NiPd2Si4 (C2/m) by DFT (r2SCAN) → volume 14.6 Å³/atom
WMo$_{3}$Se$_{4}$Te$_{4}$ (Pmm2, No. 25) by r²SCAN+rVV10 → calculated widest gap near the Fermi level 0.878 eV, calculated gap between filled and empty levels 0.878 eV
WP$_{4}$ (C2/c, No. 15), (001)-oriented surface, film thickness 8.1 Å by PET-MAD-S 1.6 (machine-learned potential) → surface energy 1.18 J/m2
Ba$_{2}$LaSbO$_{6}$ (C2/m, No. 12), nitrogen-for-oxygen substitution (4-fold site), on 1 of 24 sublattice sites by r²SCAN+D3(BJ) → net spin moment of the cell 1 μB, largest spin moment on one atom 0.701 μB